DFT results

| formula | space group | system | method | remark | result | experimental value |
|---|---|---|---|---|---|---|
| ordered Ge$_{0.125}$Si$_{0.875}$ | C2/m | In incorporated on the Si sublattice (site 5 of 5), 7.14% In | DFT-r2SCAN | - | calculated widest DOS gap near the Fermi level E$_F$ 0.457 eV; calculated E$_{gap}$ (HOMO-LUMO) 0.000 eV | - |
| ZrS$_2$ | P2$_1$/c | neutral interstitial Cu, 24-atom cell | vdW-DF2 | - | calculated widest DOS gap near the Fermi level E$_F$ 0.677 eV; calculated E$_{gap}$ (HOMO-LUMO) 0.000 eV | undoped ZrS2 (P-3m1): band gap 1.82 eV |
| W$_2$Mo$_2$SSe$_7$ | Pm | - | rVV10 | - | calculated widest DOS gap near the Fermi level E$_F$ 0.827 eV; calculated E$_{gap}$ (HOMO-LUMO) 0.827 eV | - |
| Sr$_2$MgH$_6$ | P$\bar{3}$m1 | neutral vacancy on the Sr sublattice, 27-atom cell | PW91 | - | calculated widest DOS gap near the Fermi level E$_F$ 2.983 eV; calculated E$_{gap}$ (HOMO-LUMO) 0.000 eV | - |
| Mg$_2$Pd$_3$O$_8$ | P6$_3$mc | - | B3LYP | - | calculated widest DOS gap near the Fermi level E$_F$ 2.808 eV; calculated E$_{gap}$ (HOMO-LUMO) 2.808 eV | - |
| BaAgAs | P6$_3$/mmc | - | DFT-r2SCAN | - | calculated widest DOS gap near the Fermi level E$_F$ 0.331 eV; calculated E$_{gap}$ (HOMO-LUMO) 0.331 eV | - |
| MgSnGeO$_5$ | Amm2 | - | DFT-PBEsol | - | calculated widest DOS gap near the Fermi level E$_F$ 1.900 eV; calculated E$_{gap}$ (HOMO-LUMO) 1.900 eV | - |
| Mg$_2$Zn$_4$S$_3$Te$_3$ | P3m1 | neutral vacancy on the Mg sublattice (site 2 of 2), 36-atom cell | DFT (LDA) | - | calculated widest DOS gap near the Fermi level E$_F$ 0.481 eV; calculated E$_{gap}$ (HOMO-LUMO) 0.000 eV | - |
| CsGaS$_2$-mC16 | - | neutral Cs self-interstitial, 32-atom cell | PBE0@PBE | - | calculated widest DOS gap near the Fermi level E$_F$ 2.268 eV; calculated E$_{gap}$ (HOMO-LUMO) 1.669 eV; total spin moment per cell 1 μB; maximum local spin moment 0.202 μB | - |
| β-Y2Si2O7 | C2/m | - | DFT-PBEsol | - | calculated widest DOS gap near the Fermi level E$_F$ 4.775 eV; calculated E$_{gap}$ (HOMO-LUMO) 4.775 eV | - |
| SnSiO4 | Cmmm | neutral O interstitial, 24-atom cell | WC | - | calculated widest DOS gap near the Fermi level E$_F$ 2.142 eV; calculated E$_{gap}$ (HOMO-LUMO) 2.142 eV | - |
| GaSc$_5$N$_6$ | P$\bar{6}$m2 | neutral vacancy on the Sc sublattice (site 2 of 3), 36-atom cell | DFT-HSE06 | doubtful: the moment doesn't fit the electron count, so bands are partly filled on this k-mesh | calculated widest DOS gap near the Fermi level E$_F$ 1.537 eV; calculated E$_{gap}$ (HOMO-LUMO) 0.000 eV; total spin moment per cell 2.5 μB; maximum local spin moment 0.441 μB | - |
| Sc$_3$AlIn$_2$N$_6$ | Cm | O incorporated on the N sublattice (next to 1 Al, 4 In and 1 Sc), 16.7% O | DFT (LDA) | - | calculated widest DOS gap near the Fermi level E$_F$ 1.179 eV; calculated E$_{gap}$ (HOMO-LUMO) 0.000 eV | - |
| GeSiCSn | Pmn2$_1$ | - | r2SCANh | - | calculated widest DOS gap near the Fermi level E$_F$ 0.787 eV; calculated E$_{gap}$ (HOMO-LUMO) 0.787 eV | - |
| Ga$_2$Al$_2$As$_3$Sb | C2 | P incorporated on the As sublattice (site 1 of 2), 1 in 12 | HSE06@PBE | - | calculated widest DOS gap near the Fermi level E$_F$ 1.523 eV; calculated E$_{gap}$ (HOMO-LUMO) 1.523 eV | - |
| InGa$_2$N$_3$ | Cmc2$_1$ | Si incorporated on the Ga sublattice (site 2 of 2), 12.5% Si | TPSS | - | calculated widest DOS gap near the Fermi level E$_F$ 0.534 eV; calculated E$_{gap}$ (HOMO-LUMO) 0.000 eV | - |
| Mo$_3$S$_4$SeTe | Cm | neutral Te self-interstitial, 27-atom cell | HSE06@PBE | - | calculated widest DOS gap near the Fermi level E$_F$ 1.019 eV; calculated E$_{gap}$ (HOMO-LUMO) 1.019 eV | - |
| fluorite CaF$_2$ | - | neutral interstitial H, 24-atom cell | DFT-PBE | - | calculated widest DOS gap near the Fermi level E$_F$ 3.308 eV; calculated E$_{gap}$ (HOMO-LUMO) 3.308 eV | undoped CaF2 (Fm-3m): band gap 12.0 eV (approximate value) |
| La$_2$FeAlO$_6$ | R$\bar{3}$ | - | DFT-PBEsol | doubtful | calculated widest DOS gap near the Fermi level E$_F$ 0.462 eV; calculated E$_{gap}$ (HOMO-LUMO) 0.462 eV | - |
| MgSn$_3$O$_4$ | I4mm | - | HSEsol | - | calculated widest DOS gap near the Fermi level E$_F$ 1.928 eV; calculated E$_{gap}$ (HOMO-LUMO) 1.928 eV | - |
| SiO$_2$ | P1 | neutral vacancy on the O sublattice (site 1 of 8), 24-atom cell | DFT-HSE06 | - | calculated widest DOS gap near the Fermi level E$_F$ 6.197 eV; calculated E$_{gap}$ (HOMO-LUMO) 6.197 eV | undoped SiO2 (quartz, P3121): band gap 9.0 eV (approximate) |
| rock-salt AgCl | Fm-3m | - | DFT-r2SCAN | - | calculated widest DOS gap near the Fermi level E$_F$ 1.406 eV; calculated E$_{gap}$ (HOMO-LUMO) 1.406 eV | band gap 3.2 eV (298 K) |
| Mg$_2$TiGeO$_6$ | R3 | neutral Ti-on-Mg antisite defect (site 2 of 2), 40-atom cell | BLYP | - | calculated widest DOS gap near the Fermi level E$_F$ 2.919 eV; calculated E$_{gap}$ (HOMO-LUMO) 0.000 eV | - |
| SnGeSi$_2$O$_8$ | Cmmm | neutral vacancy on the O sublattice (next to 1 Ge, 1 Si and 1 Sn), 24-atom cell | HSE06@PBE | - | calculated widest DOS gap near the Fermi level E$_F$ 3.296 eV; calculated E$_{gap}$ (HOMO-LUMO) 3.296 eV | - |